1. NaAg2ThCl8 (sodium silver thorium chloride) in #10: r2SCAN+rVV10 electron DOS mass mde 9.1 m_0, 300 K effective density of conduction-band states NC 6.9e+20 per cm³, energy separation to the next conduction band of the same spin 3.40 eV, effective mass of holes 3.0 m_0, mh* (DOS) 5.3 m_0, effective density of states in the valence band at 300 K 3.1e+20 per cm³
2. Cs2AgHgF6 (cesium silver mercury fluoride) in #139: r2SCAN meta-GGA electron DOS mass mde 5.1 m_0, 300 K effective density of conduction-band states NC 2.9e+20 per cm³, energy separation to the next conduction band of the same spin 2.12 eV, effective mass of holes 2.0 m_0, mh* (DOS) 3.6 m_0, effective density of states in the valence band at 300 K 1.7e+20 per cm³
3. RbK2Tl3Cl6 (rubidium potassium thallium chloride) in #12: r2SCAN+rVV10 electron DOS mass mde 0.50 m_0, 300 K effective density of conduction-band states NC 8.8e+18 per cm³, energy separation to the next conduction band 0.36 eV, effective mass of holes 4.9 m_0, mh* (DOS) 7.1 m_0, effective density of states in the valence band at 300 K 4.8e+20 per cm³
4. Cs3(BF4)F2 in Cmc21: r2SCAN meta-GGA electron DOS mass mde 0.56 m_0, 300 K effective density of conduction-band states NC 1.1e+19 per cm³, energy separation to the next conduction band 1.27 eV, effective mass of holes 20 m_0, mh* (DOS) 16 m_0, effective density of states in the valence band at 300 K 1.6e+21 per cm³
5. TlNpSe2Cl in P21/m: r2SCAN+rVV10 electron DOS mass mde 11 m_0, 300 K effective density of conduction-band states NC 9.3e+20 per cm³, energy separation to the next conduction band of the same spin 0.00 eV, effective mass of holes 2.4 m_0, mh* (DOS) 3.8 m_0, effective density of states in the valence band at 300 K 1.9e+20 per cm³
6. O24 P6 V1 W3 in #1: r2SCAN+U electron DOS mass mde 4.0 m_0, 300 K effective density of conduction-band states NC 2e+20 per cm³, energy separation to the next conduction band of the same spin 0.07 eV, E_CBM(opposite spin) − E_CBM 0.54 eV, effective mass of holes 26 m_0, mh* (DOS) 9.9 m_0
7. RbTl2BSe3 in P21/m: r2SCAN+rVV10 electron DOS mass mde 1.0 m_0, 300 K effective density of conduction-band states NC 2.6e+19 per cm³, energy separation to the next conduction band 0.39 eV, effective mass of holes 0.66 m_0, mh* (DOS) 0.98 m_0, effective density of states in the valence band at 300 K 2.4e+19 per cm³
8. LiMg2RuH7 (lithium magnesium ruthenium hydride) in #194: r2SCAN meta-GGA electron DOS mass mde 1.8 m_0, 300 K effective density of conduction-band states NC 6e+19 per cm³, energy separation to the next conduction band 0.47 eV, effective mass of holes 5.9 m_0, mh* (DOS) 10 m_0, effective density of states in the valence band at 300 K 8.2e+20 per cm³